DFT results

r²SCAN run on hexagonal LaNi4Al6 (P-6m2) finished: absorption of a small sphere in water (400 to 700 nm) = 16 μm²/μm³, absorption of a small sphere in water (700 to 1350 nm) = 5.3 μm²/μm³